First-principles data

[DFT-PBEsol] V2ZrPd4Ge2Si2 (space group #71): ρ_calc = 8.252 g/cm³, mean distance to the closest neighbouring atom = 2.494 angstrom, lattice constant a = 3.720 angstrom, cell length b = 6.948 angstrom, cell parameter along the c axis = 12.77 angstrom, mean bond length between the V site and its 13 nearest neighbours = 2.828 angstrom
[DFT-r2SCAN] MgIrRuFeC (space group #47) (remark: not the ground state): ρ_calc = 9.980 g/cm³, mean distance to the closest neighbouring atom = 2.152 angstrom, lattice constant a = 3.890 angstrom, cell length b = 4.058 angstrom, cell parameter along the c axis = 4.063 angstrom, mean bond length between the Fe site and its 2 nearest neighbours = 1.945 angstrom
[DFT-r2SCAN] Cs3Hg3P2 (space group #166): ρ_calc = 6.625 g/cm³, mean distance to the closest neighbouring atom = 3.008 angstrom, lattice constant a = 6.433 angstrom, cell parameter along the c axis = 22.29 angstrom, mean bond length between the Hg site and its 2 nearest neighbours = 2.575 angstrom
[DFT-HSE06] Cd2BiSbO6 (space group #148): ρ_calc = 7.872 g/cm³, mean distance to the closest neighbouring atom = 2.074 angstrom, lattice constant a = 5.763 angstrom, cell parameter along the c axis = 14.34 angstrom, mean bond length between the Cd site and its 6 nearest neighbours = 2.414 angstrom